Simulation summary

At the HSE06 hybrid DFT level, nickel replacing gold in AuRh3Y2 (space group R-3m) (1 of 4 replaced) shows a mean density of states in a window of roughly ±0.4 eV centred on E_F of 0.603 states/eV per atom.
According to r2SCAN meta-GGA, tin replacing niobium in NbAlSrO5 (space group C2/c) (1 of 4 replaced) has a net spin magnetisation per cell of 1 μ_B and a largest on-site spin moment of 0.117 μ_B.
According to DFT (PBEsol), the (100) facet of NiNb8 (space group I4/mmm) (19.1 Å thick film) has a mean density of states in a window of roughly ±0.2 eV centred on E_F of 1.074 states/eV per atom.
According to r2SCAN meta-GGA, germanium replacing carbon (2-fold site) in CsC2N5 (space group C2/c) (1 of 8 replaced) has a lattice parameter a of 8.463 Å, a length of lattice vector b of 11.49 Å, a length of lattice vector c of 6.799 Å, an average distance from the dopant site to its nearest neighbor of 1.626 Å and a relative change in volume per atom of 3.013 %.
At the rev-vdW-DF2 level, Li2H6PtO6 (space group P-3) shows a ΔH_f of -1.2 eV/atom.
At the MS-PBEl level, neutral antisite molybdenum on the tungsten sublattice (next to 8 W) in Mo2W5Ta (space group I4/mmm) (calculated in a cell of 32 atoms) shows a mean density of states in a window of roughly ±0.4 eV centred on E_F of 0.436 states/eV per atom.
According to r2SCAN meta-GGA, SnZnRh4Sc2 (space group R-3m) has a lattice parameter a of 4.444 Å and a length of lattice vector c of 21.80 Å.
At the AM05 level, the (11-20) surface of BaCa2Mg2In2 (space group R-3m) (7.6 Å film) shows a calculated band gap E_g of 0.0 eV.
At the DFT (PBEsol) level, InBaGe (space group P3m1) shows an atomic volume of 31 Å³ per atom.
According to BEEF-vdW, a neutral Ir vacancy (site 3 of 4) in Sc2ZrIr9 (space group P4/mmm) (24-atom cell) has a mean density of states in a window of roughly ±0.4 eV centred on E_F of 0.888 states/eV per atom.
At the r2SCAN meta-GGA level, Se substituting for Br in AcOBr (space group P4/nmm) (25% Se) shows a lattice parameter a of 4.303 Å, a length of lattice vector c of 7.679 Å, a mean distance between the dopant and its 18 nearest neighbours of 3.716 Å and a relative change in volume per atom of 0.856 %.
According to r2SCAN meta-GGA, InAu2Ba (space group R-3m) has a lattice parameter a of 4.791 Å and a length of lattice vector c of 16.78 Å.
At the HSE06 hybrid DFT level, a neutral vacancy on the oxygen sublattice in InSc3O (space group Pm-3m) (calculated in a cell of 35 atoms) shows a mean density of states in a window of roughly ±0.4 eV centred on E_F of 0.629 states/eV per atom.
According to DFT (PBEsol), the (101) facet of Cr2LaP2 (space group I4/mmm) (3.6 Å thick film) has an average nearest-neighbor distance of 2.393 Å, a slab thickness d between the centres of the outermost atoms of 2.471 Å and a shortest interatomic distance d_min of 2.263 Å.
According to WC, a neutral Ba vacancy in BaPdP (space group P-6m2) (24-atom cell) (remark: doubtful) has a mean density of states in a window of roughly ±0.4 eV centred on E_F of 0.695 states/eV per atom.
According to HSE06 hybrid DFT, the (110) facet of NbTi2CN2 (space group I4mm) (10.7 Å thick film) has a workfunction of 3.0 eV.
At the HSE06+D3(BJ) level, Mo5S6Se4 (space group Cm) (remark: doubtful: it includes the strain energy of another functional's geometry) shows a ΔH_f of -0.9 eV/atom.
At the r2SCAN meta-GGA level, TlNaO2 (space group I4_1/amd) shows a ΔH_f of -1.2 eV/atom.
At the HSE06 hybrid DFT level, arsenic replacing silicon in PdLa2Si3 (space group P6/mmm) (1 of 12 replaced) shows a substitution energy E_sub of -0.4 eV.
According to HSE03, a thin film exposing the (10-10) face of PdGdSb (approx. thickness 8 Å, Ni instead of the outermost Pd) (remark: doubtful) has a calculated band gap E_g of 0.3 eV.
According to HSE06 hybrid DFT, the (101) facet of Ga5FeRu4 (space group P4/mmm) (11.7 Å thick film) has a calculated band gap E_g of 0.0 eV.
According to optB88-vdW, a neutral vacancy on the tin sublattice in SnPdSe4 (space group C2/m) (36-atom simulation cell, with respect to the elemental phases) (remark: doubtful: it includes the strain energy of another functional's geometry) has a formation energy E_f of 2.8 eV.
According to HISS, the (11-20) facet of OsBaF6 (space group R-3m) (11.3 Å thick film) has a largest on-site spin moment of 1.256 μ_B.
At the r2SCAN meta-GGA level, the (010) facet of Hf2N (space group Pnnm) (8.2 Å thick film) shows a mean density of states in a window of roughly ±0.2 eV centred on E_F of 0.770 states/eV per atom.
According to PBEsol+DMFT, a neutral vacancy on the nickel sublattice (site 1 of 2) in NiAgSO4F (space group P-1) (calculated in a cell of 32 atoms) has a maximum dynamically screened moment of a d shell in the paramagnetic state of 1.892 μ_B and a maximum equal-time d-shell moment of 1.920 μ_B.
At the SG4 level, a neutral Au vacancy (site 2 of 4) in Au7CuSn8 (space group P-3m1) (48-atom cell, from the pure elements) (remark: doubtful: it includes the strain energy of another functional's geometry) shows a formation energy E_f of 1.0 eV.
At the r2SCAN meta-GGA level, the (001) facet of SnCa2Ba (space group Cmcm) (9.0 Å thick film) shows an average nearest-neighbor distance of 3.370 Å, a slab thickness d between the centres of the outermost atoms of 7.950 Å and a shortest interatomic distance d_min of 3.191 Å.
At the HSE06 hybrid DFT level, the (010) surface of MgCu2SiSe3Te (space group Cm) (8.2 Å film) shows a calculated direct band gap of 2.555 eV.
At the HSE06 hybrid DFT level, a thin film exposing the (110) face of W3GeSi5 (approx. thickness 9 Å, Sn instead of the outermost Ge) shows a workfunction of 4.3 eV.
According to r2SCAN meta-GGA, the (10-10) facet of NiRu5 (space group R32) (4.0 Å thick film) has a specific surface energy of 3.2 J/m².
According to v2-sregTM, AuScSi (space group P-6m2) has a mean density of states in a window of roughly ±0.2 eV centred on E_F of 0.398 states/eV per atom.
At the r2SCAN meta-GGA level, ordered ZnS0.75Te0.25 (space group Cm) shows a lattice parameter a of 25.87 Å, a length of lattice vector b of 3.944 Å and a length of lattice vector c of 6.817 Å.